Computed values

## Ti2WCuAl8 [Amm2], Ge substituting for Al (next to 6 Al, 2 Cu, 2 Ti and 2 W), 1 in 24
BEEF-vdW results
remark: doubtful: it includes the strain energy of another functional's geometry
energy of substitution: 0.57 eV

## NbAu2 [P6/mmm], Pd substituting for Au, 1 in 18
PBEsol results
energy of substitution: -0.61 eV

## Zn2SeTe [P3m1, no. 156], S_Te defect (site 3 of 4), site fraction 1/12
PBEsol results
energy of substitution: -0.85 eV

## PdGeS3, In substituting for Pd in a sheet, 1 in 4
LDA results
remark: doubtful: it includes the strain energy of another functional's geometry
energy of substitution: -0.96 eV

## FrZnAs [P-6m2, no. 187], Ga_Zn defect, site fraction 1/12
PBEsol results
energy of substitution: 0.46 eV

## ScAg5 [P4/mmm], Li substituting for Ag (next to 9 Ag and 1 Sc), 1 in 20
r2SCAN results
energy of substitution: -0.35 eV

## W4STe7 [Cm, no. 8], Bi_Te defect (site 2 of 7), site fraction 1/14
HSE06 results
remark: doubtful: it includes the strain energy of another functional's geometry
energy of substitution: 1.73 eV

## Sr2AlNbO6 (strontium aluminum niobate) [Fm-3m, no. 225], Ca_Nb defect, site fraction 1/4
r2SCAN results
energy of substitution: 8.94 eV

## FeAl6 [Cmcm, no. 63], Pt_Fe defect, site fraction 1/4
WC results
remark: doubtful: it includes the strain energy of another functional's geometry
energy of substitution: -0.51 eV

## MgCu2SiSe4 [Pmn21], B substituting for Si, 1 in 4
rev-vdW-DF2 results
remark: doubtful: it includes the strain energy of another functional's geometry
energy of substitution: 1.14 eV

## Sr6SeTe5 [C2/m, no. 12], Cl_Te defect (site 1 of 3), site fraction 1/15
PBEsol results
remark: doubtful
energy of substitution: -0.41 eV

## ScCu5 [F-43m, no. 216], Lu_Sc defect, site fraction 1/4
PBEsol results
energy of substitution: -0.07 eV